Within r2SCAN, ordered Al1.5Ga0.5Ge2O7 (space group P1, #1) is found to have a mean distance from Ga to its 5 nearest neighbours of 1.917 Å.